Q: What does r²SCAN+rVV10 give for Ir2S3 [Pbcn]?
A: The magnetic moment per atom is 0.00 Bohr magnetons per atom.

Q: What does DFT-r2SCAN give for rhombohedral Si3Sr3Y2 [No. 166]?
A: The maximum magnetic moment on an individual atom is 0.08 Bohr magnetons, the net magnetization is 0.00 T, the magnitude of the spin polarization at the Fermi level is 2 % and the lowest energy among non-FM spin configurations, referenced to FM is 15 meV per magnetic atom.

Q: What does DFT-r2SCAN give for monoclinic HfSn3Ta2 [No. 12]?
A: The V/N is 21.0 Å3/atom.

Q: What does DFT-HSE06 give for rhombohedral Mg2Mn3O8 [No. 166] (remark: the magnetic order is undecided)?
A: The maximum magnetic moment on an individual atom is 2.65 Bohr magnetons, the net magnetization is 0.00 T and the lowest energy among non-FM spin configurations, referenced to FM is 0.0 meV per magnetic atom.

Q: What does r²SCAN+rVV10 give for InGaSeS [R3m]?
A: The shear modulus is 19 GPa and the tensile modulus is 48 GPa.

Task: estimate the PBEsol+DMFT at 600 K with a fixed double counting, paramagnetic result for cubic LuRu [No. 221] (double counting: fixed, kelvin: 600).
Answer: energy gap from paramagnetic DMFT 0.0 eV, m*/m_DFT from DMFT 1.10, Sommerfeld constant per formula unit calculated within DMFT 3.9 mJ/(mol K²), maximum persistent local moment μ_loc (one Cartesian component, paramagnetic DMFT) 0.10 Bohr magnetons and largest single-axis instantaneous local moment from dynamical mean-field theory 1.42 Bohr magnetons

Task: estimate the DFT-r2SCAN result for γ-orthorhombic boron.
Answer: shear modulus 247 GPa and tensile modulus 544 GPa
As measured, B (amorphous) has a Young's modulus of 441 GPa (rods, about 99 wt% boron). As measured, B (phase not stated) has a shear modulus of 170 GPa (296 K, fiber).

Q: What does DFT-r2SCAN give for Sc4MgSi2 [P4/nmm]?
A: The magnetic moment per atom is 0.00 Bohr magnetons per atom.

Q: What does r²SCAN+U give for wurtzite manganese(II) oxide?
A: The D_calc is 4.43 g/cm³ and the signed distance to the hull of all other phases (positive above) is -57 meV atom⁻¹.
As measured, MnO (Fm-3m) has a density of 5.39 g/cm³ (single crystal, 298 K).

Task: estimate the r²SCAN+D4 result for monoclinic I2MoO2 [No. 15].
Answer: magnetic moment per atom 0.00 Bohr magnetons per atom

Task: estimate the r²SCAN+rVV10 result for triclinic AgBr3Ge [No. 1].
Answer: D_calc 4.96 g/cm³, signed distance to the hull of all other phases (positive above) 19 meV atom⁻¹ and cohesive energy (E_coh) 2.83 eV atom⁻¹

Task: estimate the r²SCAN+U result for tetragonal Ca4O5Ti [No. 82].
Answer: magnetic moment per atom 0.00 Bohr magnetons per atom